Compound & Space group & Functional & Electron-phonon coupling λ with 0.05 holes per atom in r2SCAN & Logarithmic mean energy of the phonons that couple with 0.05 holes per atom in r2SCAN [meV] & Superconducting temperature by anisotropic theory with 0.05 holes per atom in r2SCAN [K] & Superconducting temperature with 0.05 holes per atom in r2SCAN [K] \\
\hline
sodium arsenide (NaAs) & P2$_{1}$2$_{1}$2$_{1}$ & r²SCAN & 0.377 & 10.8 & 0.3 & 0.3 \\
CdGa$_{4}$P$_{4}$S & R3m & r²SCAN & 0.25 & 20.7 & 0.0 & 0.0 \\
silver phosphide (AgP$_{2}$) & P2$_{1}$/c & r²SCAN & 0.445 & 13.7 & 0.9 & 0.9 \\
ordered In$_{0.75}$Al$_{0.25}$Sb & P$\bar{4}$3m & r²SCAN & 0.225 & 10.1 & 0.0 & 0.0 \\
α-SnS & Pnma & r²SCAN & 0.50 & 11.7 & 1.6 & 1.4 \\
Bi$_{2}$GeTe$_{4}$ & R3m & r²SCAN & 0.282 & 8.1 & 0.0 & 0.0 \\
indium tin telluride (In$_{2}$SnTe) & I$\bar{4}$2d & r²SCAN & 0.435 & 7.5 & 0.4 & 0.4 \\
CuGa2AsSe2 & I-4m2 & r²SCAN & 0.173 & 10.1 & 0.0 & 0.0 \\
In$_{2}$GeTe & I$\bar{4}$2d & r²SCAN & 0.318 & 9.4 & 0.0 & 0.0 \\
ordered InAs$_{0.5}$P$_{0.5}$ & P$\bar{4}$m2 & r²SCAN & 0.183 & 13.0 & 0.0 & 0.0 \\
Ag$_{2}$HgGeS$_{4}$ & Pc & r²SCAN & 0.318 & 7.9 & 0.0 & 0.0 \\
3R-GaSe & - & r²SCAN & 0.218 & 12.0 & 0.0 & 0.0 \\
Cd2SnSiP4 & I-4 & r²SCAN & 0.34 & 18.4 & 0.3 & 0.2 \\
kesterite Cu$_{2}$MgSnSe$_{4}$ & - & r²SCAN & 0.135 & 10.0 & 0.0 & 0.0 \\
CdAl4As4Se & R3m & r²SCAN & 0.303 & 18.1 & 0.0 & 0.0 \\
aluminum arsenide (AlAs) & - & r²SCAN & 0.294 & 20.2 & 0.0 & 0.0 \\